First-principles data

At the LAK with a full core hole on r²SCAN geometries level, an O atom (neighbours Ga at 1.83 Å (which has 4 O), Zn at 1.88 Å (4 O), Zn at 2.02 Å (4 O)) in amorphous InGaZnO4 (cooled at 3 K/ps) (defect-free, quenched sample 7, 1 eV broadening, energy scale calibrated to ZnO's measured peak) (remark: such values missed their lab check; a learned potential made the glass) shows an onset of the O K-edge absorption (where the cross-section reaches 0.25 Mb) of 532.05 eV, a centroid of the O K-edge absorption (over 528 to 548 eV) of 538.60 eV, a peak energy of the O K-edge absorption (1st of 4 peaks) of 534.3 eV, a peak energy of the O K-edge absorption (2nd of 4 peaks) of 536.0 eV, a peak energy of the O K-edge absorption (3rd of 4 peaks) of 539.8 eV and a peak energy of the O K-edge absorption (4th of 4 peaks) of 542.2 eV.